First-principles data

Rh₅Ir₃ in Pmm2 | r2SCAN meta-GGA | average Bader volume per Rh atom 13.5 Å3 | average Bader volume per Ir atom 14.6 Å3
Co₄Ir₃ in Immm | r2SCAN meta-GGA | density of states at the Fermi energy including spin-orbit interaction 1.18 per eV per atom | cohesive energy with SOC 5.31 eV per atom